Calculated properties

| crystal | system | method | remark | result |
|---|---|---|---|---|
| cubic GaAs(110) on top of tetragonal CaHCl(001) | - | r2SCAN+rVV10 | - | work of separation 0.25 J/m²; shortest distance across 3.22 Å; interface dipole -0.10 eV |
| cubic GaN(111)A on rhombohedral ScCl$_3$(0001) | - | r2SCAN+rVV10 with HSE06 band edges | - | valence offset (film less substrate) 0.01 eV; conduction offset (film less substrate) -2.13 eV |
| cubic LaPd$_3$(100) on orthorhombic YF$_3$(010) | - | r2SCAN+rVV10 with HSE06 band edges | this method failed a lab check: a barrier's change between two metals on one substrate | electron barrier 2.44 eV; hole barrier 7.87 eV |
| cubic ScNiSb(110) on zinc-blende ZnTe(110) | - | r2SCAN+rVV10 with HSE06 band edges | - | valence offset (film less substrate) 1.34 eV; conduction offset (film less substrate) -0.33 eV |
| wolframite InNbO$_4$(110) on rhombohedral GeTe(11$\bar{2}$0) | - | r2SCAN+rVV10 with HSE06 band edges | - | valence offset (film less substrate) -3.39 eV; conduction offset (film less substrate) 0.78 eV |
| Si(111)/ZrSi(001) heterointerface with In atoms occupying Si sites | 0.49×10¹⁴ atoms/cm² | r2SCAN | an idealized interface; this method failed its lab check | shift of the electron barrier (doped less clean) 0.09 eV |
| tetragonal BiOI(001) on cubic GaP(110) | - | r2SCAN+rVV10 with HSE06 band edges | - | valence offset (film less substrate) -1.16 eV |
| tetragonal AgGaS$_2$(103) on top of tetragonal CuInSe$_2$(103) | - | r2SCAN+rVV10 | - | work of separation 1.45 J/m²; shortest distance across 2.30 Å; interface dipole 0.68 eV |